Within ωB97M-V/SMD//B3LYP-D4, Ga-N hydrolysis TS in water, GaCl2(H2O)-NHGa(OH)2(H2O) cluster model of GaN (3 further explicit waters, in pure water, hydrolysis; at this point: Ga-N breaks) is found to have a Wiberg bond index of the Ga–N bond to the leaving group of 0.07, a central Ga atomic charge (IAO) of 1.05 e and a net atomic charge of the leaving N from IAO population analysis of -0.99 e.